{"compound": "4-layer stack of InSe in AbbA BccB AbbA BccB stacking", "system": "sites lettered from the bottom, anions in capitals", "method": "r2SCAN+rVV10", "remark": "not checked against measurements", "layer-layer binding energy per vdW interface [meV Å⁻²]": 14.89, "electrostatic potential jump from the vacuum below to the vacuum above [mV]": -0.9, "2D polarization P_z (+z upward, normal to the layers) [pC/m]": -0.008}
{"compound": "a 4-layer stack of BN in Ab Bc Ca Bc stacking", "system": "sites lettered from the bottom, anions in capitals", "method": "r2SCAN+rVV10", "remark": "not checked against measurements", "layer-layer binding energy per vdW interface [meV Å⁻²]": 21.24}
{"compound": "bilayer of H-WSTe (Te-W-S from the bottom) on MoSe2 sliding from AbA BcB to AbA CaC stacking", "system": "sites lettered from the bottom, anions in capitals, strained to a common lattice", "method": "r2SCAN+rVV10", "remark": "not checked against measurements", "interlayer binding energy E_b (AbA CaC stacking) [meV Å⁻²]": 22.07, "interlayer sliding barrier starting from the AbA CaC configuration [meV per unit cell]": 18.09, "sliding barrier per area (initial stacking AbA CaC) [meV Å⁻²]": 1.888, "sliding barrier (out of AbA BcB stacking) [meV per unit cell]": 10.03, "peak shear stress τ_peak for interlayer slip from AbA CaC stacking [MPa]": 462}
{"compound": "MoS2 monolayer on a polar CuInP2S6 monolayer", "system": "2×2 on 1×1 cells, the polar layer strained to fit, the polar layer's dipole away from MoS2, which lies on its side without the Cu", "method": "optB86b-vdW", "remark": "not checked against measurements", "interlayer E_bind [meV Å⁻²]": 19.44, "van der Waals gap (distance between facing atomic planes) [Å]": 3.260, "out-of-plane electrostatic potential difference Δφ, vacuum above minus below [V]": -0.457}